DFT results

1. Y3Mg3Co (Fd-3m): r²SCAN average volume of yttrium atoms by Bader partitioning 20.6 Å^3, average volume of magnesium atoms by Bader partitioning 27.4 Å^3, average volume of cobalt atoms by Bader partitioning 33.8 Å^3
2. Mg2RhIn (P4/mmm): r²SCAN resistivity × MFP, worst axis 13.5 ×10⁻¹⁶ Ω m²
3. TbPtSn (Pnma): r²SCAN DOS at EF 0.44 per eV per atom
4. Zr2TiNi3PdAs4 (Pm): r²SCAN volume per atom 16 Å^3/atom
5. RbLuCuTe3 (Cmcm): r²SCAN+rVV10 E_form -1.0 eV atom⁻¹
6. Nb6SI9 (P-1): r²SCAN+rVV10 density-of-states mass of conduction electrons 8.0 m_e, effective density of states in the conduction band at 300 K 5.7e+20 cm^-3, CB1–CB2 separation within the CBM spin channel 0.15 eV, opposite-spin CB edge relative to the overall CB minimum 0.01 eV, effective hole mass 5.1 m_e, effective hole mass for density of states calculations 2.5 m_e
7. La2MgAl2 (Cmmm): r²SCAN CIE L* 80, redness (a*) -1, yellowness (b*) 2, chroma in the CIE L*a*b* colour space 2
8. KCrO2 (P6_3/mmc): r²SCAN+U electron mass m* in the basal (ab) plane 2.4 m_e, electron effective mass along [001] 5.5 m_e
9. Pb3In2Br8 (C2/m): r²SCAN+rVV10 shifted to the HSE06 gap E_onset (direct absorption, α = 1/μm) 2.96 eV, theoretical absorption onset energy minus bandgap 0.12 eV, E_onset (direct absorption, α = 10/μm) 3.53 eV, α_direct at λ = 589 nm 0.00 per μm, theoretical maximum power conversion efficiency of a 0.5 μm thick solar cell from direct absorption 4.8 %
10. VRh2Au2 (I4/mmm): r²SCAN theoretical E_gap 0.0 eV
11. RbNa2UBr6 (R3): r²SCAN+U shortest Na–Br bond length 2.92 Å, shortest U–Br bond length 2.93 Å, shortest Rb–Br bond length 3.34 Å
12. Tl4As2O7 (P-3m1): HSE theoretical minimum direct energy gap 3.63 eV, theoretical SOC-corrected band gap 3.25 eV, theoretical SOC-corrected minimum direct gap 3.53 eV